Computed values

rhombohedral KNa2Sb (R3m)
functional: OFR2
remark: doubtful
direction-averaged hole mass m_h (harmonic mean): 0.536 mₑ

tetragonal In3P2Sb (I-4m2)
functional: r2SCAN+D3(BJ)
direction-averaged hole mass m_h (harmonic mean): 0.077 mₑ

triclinic Na2HgSnSeS3 (P1)
functional: GGA-PBEsol
direction-averaged hole mass m_h (harmonic mean): 0.585 mₑ
shear modulus (VRH average): 7.20 GPa
VRH-averaged elastic modulus E: 19.87 GPa
highest zone-center phonon frequency of the computed cell: 335.0 cm⁻¹
energy of mixing ΔE_mix (reference states: Na2HgSnSe4 and Na2HgSnS4, both in space group I-4): 0.595 meV atom⁻¹
Poisson's ratio (Hill): 0.380

rhombohedral Rb4NaH5 (R-3m)
functional: BLYP
remark: doubtful
direction-averaged hole mass m_h (harmonic mean): 1.807 mₑ